* monoclinic ZrO₂ (space group P2₁/c), Cl_O-Hf_Zr associate, charge 0, spin 1/2, on the O site with 3 Zr at a mean 2.09 Å, about C1 symmetry, nucleus: Zr with 7 O at 2.06 to 2.29 Å, 3.12 Å from the atom with the most spin: r²SCAN on HSE06 geometries (remark: hardly checked against measurements for such a metal; much of the isotropic part may be the PAW potential's error; the isotropic part is numerically unsure by about 3 MHz; the orbital term is left out, and may be large; the isotropic part lacks core polarization; in a test radical the isotropic part was over 25% off the all-electron value) ⁹¹Zr Fermi contact term A_iso 28.7 MHz